We ran r2SCAN+rVV10//rev-vdW-DF2 on the CH3Cl adsorbate on the Si termination of TiSi(210) (axis convention b < c < a) (remark: the same calculation in rev-vdW-DF2 missed its lab check) and found that its adsorbate binding energy (negative = attractive) is -0.77 eV and its formation energy w.r.t. CH4(g) + HCl(g) + H2(g) is 0.17 eV.
We ran rev-vdW-DF2//r2SCAN+rVV10 on HCOOH on dried a-SiO2, free OH density 1.4 × 10¹⁴ cm⁻², with strained, exposed Si (0.69 intact molecules per nm²) (remark: the same calculation in r2SCAN+rVV10 missed its lab check; one small patch, and a learned potential made the glass; the surface is metastable, as it has a lower form; at best metastable, as a reacted form is lower in r2SCAN+rVV10) and found that its electronic adsorption energy ΔE_ads, exothermic negative is -0.87 eV.